{"formula": "Sc3GeS2", "sg": "P-3m1", "case": "(11-20) surface, 5.6 Å film", "xc": "r²SCAN", "average DOS within approximately ±0.2 eV of the Fermi level [states/eV per atom]": 0.629}
{"formula": "Sc2Ti2Sn2N", "sg": "I4/mmm", "case": "(001)-oriented surface, t_film = 22.1 Å", "xc": "WC", "average DOS within approximately ±0.2 eV of the Fermi level [states/eV per atom]": 0.723}
{"formula": "Ta3Mo", "sg": "Pmma", "case": "(100)-oriented surface, t_film = 9.2 Å", "xc": "GGA-PBEsol", "average DOS within approximately ±0.2 eV of the Fermi level [states/eV per atom]": 1.045}
{"formula": "Nb5In2", "sg": "C2/m", "xc": "GAM", "average DOS within approximately ±0.2 eV of the Fermi level [states/eV per atom]": 0.950}
{"formula": "Ta2IrAl3", "sg": "P63/mmc", "case": "(10-10)-oriented surface, t_film = 8.9 Å", "xc": "r²SCAN+D3(BJ)-ATM+SOC", "average DOS within approximately ±0.2 eV of the Fermi level [states/eV per atom]": 0.445}
{"formula": "La2CoAg", "sg": "P21/m", "case": "(110)-oriented surface, t_film = 10.3 Å", "xc": "LDA", "average DOS within approximately ±0.2 eV of the Fermi level [states/eV per atom]": 0.793}
{"formula": "BaPt4B4", "sg": "I4/m", "case": "(001)-oriented surface, t_film = 7.0 Å", "xc": "HSE", "remark": "doubtful: the cells may differ in a second way, such as a distortion that only some of them made, so their differences needn't come from the stated change", "average DOS within approximately ±0.2 eV of the Fermi level [states/eV per atom]": 0.130}
{"formula": "Ru2Ni3Cu2", "sg": "R3m", "case": "(11-20)-oriented surface, t_film = 3.9 Å", "xc": "GGA-PBEsol", "average DOS within approximately ±0.2 eV of the Fermi level [states/eV per atom]": 1.339, "electron spin polarization in an energy window around EF [%]": -32.26, "highest spin moment of any atom [μ_B]": 0.674}